Simulation summary

Crystal; Symmetry; Theory; Result
Ba₂GaSnS₅; Cmc2₁; r2SCAN+rVV10; "nearest neighbours (Ga–S) 2.24 Å; nearest neighbours (Sn–S) 2.50 Å; nearest neighbours (Ba–S) 3.11 Å"
Ba₃(BH₄)₃(BO₃); Cmc2₁; r²SCAN; "nearest neighbours (H–B) 1.22 Å; nearest neighbours (B–O) 1.38 Å; nearest neighbours (Ba–O) 2.61 Å"
CuZnGa₄; I4/mcm; r²SCAN; "nearest neighbours (Cu–Zn) 2.47 Å; nearest neighbours (Cu–Ga) 2.61 Å"
C12H14CoN4O4S2; P-1; r2SCAN+rVV10; "nearest neighbours (O–H) 0.97 Å; nearest neighbours (C–H) 1.08 Å; nearest neighbours (C–N) 1.18 Å; nearest neighbours (O–N) 1.33 Å; nearest neighbours (C–S) 1.62 Å; nearest neighbours (Co–N) 2.00 Å"
Tl₂Np₃SnS₈; R3m; r2SCAN+rVV10; "nearest neighbours (Sn–S) 2.62 Å; nearest neighbours (Np–S) 2.64 Å; nearest neighbours (Tl–S) 2.93 Å"
Cs3RbZn2Ge2; Pm; r²SCAN; "nearest neighbours (Zn–Ge) 2.39 Å; nearest neighbours (Rb–Zn) 3.73 Å; nearest neighbours (Cs–Zn) 3.77 Å"
Mg₂Au₄Zn; C2/m; r²SCAN; "nearest neighbours (Au–Zn) 2.62 Å; nearest neighbours (Mg–Au) 2.68 Å"
Cr₂FeNi₉; P4/mmm; r²SCAN; "nearest neighbours (Fe–Ni) 2.47 Å; nearest neighbours (Ni–Ni) 2.47 Å; nearest neighbours (Cr–Ni) 2.49 Å"
KNa₅Se₃; Cmcm; r2SCAN+rVV10; "nearest neighbours (Na–Se) 2.82 Å; nearest neighbours (Na–Na) 2.91 Å; nearest neighbours (K–Se) 3.46 Å"
Ta3NbMn8; P3m1; r²SCAN; "nearest neighbours (Mn–Mn) 2.42 Å; nearest neighbours (Ta–Mn) 2.88 Å; nearest neighbours (Nb–Mn) 2.89 Å"
BaZnAlF₇; P2₁/c; r²SCAN; "nearest neighbours (Al–F) 1.78 Å; nearest neighbours (Zn–F) 1.98 Å; nearest neighbours (Ba–F) 2.58 Å"
Ca2Pd4Bi3; Cmce; r²SCAN; "nearest neighbours (Pd–Bi) 2.77 Å; nearest neighbours (Ca–Pd) 3.02 Å"
C14H10Br2Cu2N4; C2/c; r2SCAN+rVV10; "nearest neighbours (C–H) 1.08 Å; nearest neighbours (C–N) 1.33 Å; nearest neighbours (Cu–N) 1.99 Å; nearest neighbours (Cu–Br) 2.42 Å"
LaEu₂Pt₃Pb₃; Amm2; r²SCAN; "nearest neighbours (Pt–Pb) 2.89 Å; nearest neighbours (La–Pt) 3.08 Å; nearest neighbours (Eu–Pt) 3.17 Å"
Ta5CrMn4; P4/mmm; r²SCAN; "nearest neighbours (Ta–Mn) 2.64 Å; nearest neighbours (Ta–Cr) 2.67 Å"
CaGa₃; P6₃/mmc; r²SCAN; "nearest neighbours (Ga–Ga) 2.74 Å; nearest neighbours (Ca–Ga) 3.10 Å"
SrPdIn₂Si; I4mm; r²SCAN; "nearest neighbours (Pd–Si) 2.38 Å; nearest neighbours (Pd–In) 2.74 Å; nearest neighbours (Sr–Si) 3.32 Å"
HgTc2O8; P-3m1; r2SCAN+rVV10; "nearest neighbours (Tc–O) 1.69 Å; nearest neighbours (Hg–O) 2.30 Å"
LiTa₃O₈; C2/c; r²SCAN; "nearest neighbours (Ta–O) 1.86 Å; nearest neighbours (Li–O) 2.09 Å"
Sr3Al2Bi4; C2/c; r2SCAN+rVV10; "nearest neighbours (Al–Bi) 2.74 Å; nearest neighbours (Sr–Bi) 3.29 Å"
Cs₃P₂; C2/c; r2SCAN+rVV10; "nearest neighbours (P–P) 2.15 Å; nearest neighbours (Cs–P) 3.51 Å"
Co₂AuSi₄; R3̄m; r²SCAN; "nearest neighbours (Co–Si) 2.28 Å; nearest neighbours (Co–Au) 2.55 Å"
MnCo₅Zn₆; Immm; r²SCAN; "nearest neighbours (Co–Co) 2.49 Å; nearest neighbours (Co–Zn) 2.49 Å; nearest neighbours (Mn–Zn) 2.58 Å"
BaAg₂O₂; I4₁/amd; r²SCAN; "nearest neighbours (Ag–O) 2.08 Å; nearest neighbours (Ba–O) 2.58 Å"
Ir₄Zn₂InSn; P4/mmm; r²SCAN; "nearest neighbours (Ir–Sn) 2.69 Å; nearest neighbours (Ir–Zn) 2.69 Å; nearest neighbours (Ir–In) 2.72 Å"
Y₅Mg₅Fe₄Al₁₂Si₆; P4/mmm; r²SCAN; "nearest neighbours (Fe–Si) 2.30 Å; nearest neighbours (Fe–Al) 2.53 Å; nearest neighbours (Al–Al) 2.64 Å; nearest neighbours (Mg–Fe) 2.71 Å; nearest neighbours (Mg–Al) 2.84 Å; nearest neighbours (Y–Al) 2.98 Å"
LiCa₂Rh₂; Immm; r²SCAN; "nearest neighbours (Rh–Rh) 2.56 Å; nearest neighbours (Li–Rh) 2.59 Å; nearest neighbours (Ca–Rh) 3.02 Å"
MgNbZnIn; Pmmm; r²SCAN; "nearest neighbours (Mg–Zn) 2.92 Å; nearest neighbours (Nb–In) 2.92 Å"
Pd₈Ge₂Si; C2/m; r²SCAN; "nearest neighbours (Pd–Ge) 2.41 Å; nearest neighbours (Pd–Si) 2.44 Å"
Cs6H2ClF3; C2/m; r2SCAN+rVV10; "nearest neighbours (Cs–F) 2.93 Å; nearest neighbours (Cs–H) 3.15 Å; nearest neighbours (Cs–Cl) 3.32 Å"
C₈H₂₀F₄O₄Te; P2₁; r2SCAN+rVV10; "nearest neighbours (C–H) 1.09 Å; nearest neighbours (C–O) 1.42 Å; nearest neighbours (Te–F) 1.89 Å"
BaCaSe₂; P6₃/mmc; r2SCAN+rVV10; "nearest neighbours (Ca–Se) 3.00 Å; nearest neighbours (Ba–Se) 3.25 Å"